{"compound": "amorphous SiO2 with 4.1 OH per nm²", "system": "reaction (O)2SiH(NMe2)* + H2O → (O)2SiH(OH)* + HNMe2 (co-reactant's ligand exchange; following O-H* + SiH(NMe2)3 → O-SiH(NMe2)2* + HNMe2 and then O-H* + O-SiH(NMe2)2* → (O)2SiH(NMe2)* + HNMe2; the grafted Si is bonded to two O of the surface), 1.45 nm² cell", "method": "transition-state theory on HSE06-D3(BJ)//r2SCAN+rVV10", "remark": "r2SCAN+rVV10 missed its lab check on barriers; one patch of a glass that a learned potential made", "log10 of the rate of crossing the barrier in s⁻¹ (from the gas at 1 Torr, per free site, 100 °C)": -2.0, "log10 of the rate of crossing the barrier in s⁻¹ (from the gas at 1 Torr, per free site, 200 °C)": -1.3, "log10 of the rate of crossing the barrier in s⁻¹ (from the gas at 1 Torr, per free site, 300 °C)": -0.8, "log10 of the rate of crossing the barrier in s⁻¹ (from the gas at 1 Torr, per free site, 400 °C)": -0.5, "log10 of the rate constant of crossing the barrier in s⁻¹ (from the adsorbed state, 100 °C)": 2.8, "log10 of the rate constant of crossing the barrier in s⁻¹ (from the adsorbed state, 200 °C)": 4.7}